Calculated properties

## ordered W₀.₅Mo₀.₅, slab model of the (010) surface, parent-cubic {110} orientation, thickness of about 9 Å, with replacement of the outermost molybdenum by tantalum
GGA-PBEsol results
remark: doubtful: the result may have an error that comes from the set-up or the analysis
distance from a replaced site to the nearest atom of the rest of the film: 2.725 Å